DFT results

Within r2SCAN, Cs2NaNbOF5 [I4mm, No. 107] (-1% uniaxial deformation along [110]) is found to have a volume of 17 Å³ per atom.

YInTeSe [R3m, No. 160] was studied in SevenNet-0 (machine-learned potential), where its lowest optical phonon at the zone centre (negative if imaginary) equals 37.43 cm⁻¹.

Hf2ZrSnS8 [P1, No. 1] (external pressure of 1.5 GPa) was studied in GW (G₀W₀@r2SCAN), where its calculated band gap equals 1.4 eV.

Na2BaSrB2O6 [Cm, No. 8] (+2% isotropic strain within the (100) plane) was studied in PBEsol, where its energy relative to the unstrained cell equals 3.820 meV/atom and its mean in-plane stress, positive in tension equals 2.566 GPa.

Within r2SCAN, CaAu5Ge2 [Immm] is found to have a volume of 20 Å³ per atom.

A sheet of InTe was studied in HSE06@PBE, where its calculated band gap equals 2.1 eV.

Within MACE-MPA-0 (machine-learned potential), Al2Ga4SbPAs4 [Cm, No. 8] is found to have a volume of 24 Å³ per atom.

Within r2SCAN, Sr2As2O2S3 [C2/m, No. 12] is found to have a hole mass (harmonic mean over directions) of 0.383 m_e.